First-principles data

When Ge substituting for In in InBP2 (P3m1) (1 in 9) is calculated with DFT-r2SCAN, the unit cell dimension a is 3.620 angstrom, the lattice constant c is 6.296 angstrom, the average distance from the dopant site to its 4 nearest neighbors is 2.333 angstrom and the relative change in mean atomic volume is -1.480 %.

In the lab, the (110) surface of GaP (F-43m) shows a surface energy of 1.5 J/m² (single crystal, (110) face, indentation bend fracture). We ran PBE+D3 on the GaP(110) surface (15.4 Å thick) (remark: doubtful: it includes the strain energy of another functional's geometry) and found that its surface energy is 1.0 J m⁻².